First-principles data

Q: What does r2SCAN meta-GGA give for AsBaRh (space group P213)?
A: The average volume per atom is 25 Å^3/atom.

Task: estimate the r2SCAN+rVV10 result for Li5Pd6In5 (space group R-3m).
Answer: average volume per atom 16 Å^3/atom